Simulation summary

monoclinic K₃CaCO₇P (space group P2₁/m, No. 11) was studied in r2SCAN (remark: has imaginary modes; without LO-TO splitting), where its highest phonon wavenumber at q = 0 (without LO–TO splitting) equals 1494 1/cm.
Within r2SCAN, half-Heusler NiYSb (remark: without LO-TO splitting) is found to have a highest phonon wavenumber at q = 0 (without LO–TO splitting) of 198 1/cm.
Within r2SCAN, rhombohedral Sr₆YGaB₆O₁₈ (space group R-3, No. 148) (remark: without LO-TO splitting) is found to have a highest phonon wavenumber at q = 0 (without LO–TO splitting) of 1321 1/cm.
tetragonal ThBa₂S₆ (space group P4₂/nmc, No. 137) was studied in r2SCAN+rVV10 (remark: without LO-TO splitting), where its highest phonon wavenumber at q = 0 (without LO–TO splitting) equals 500 1/cm.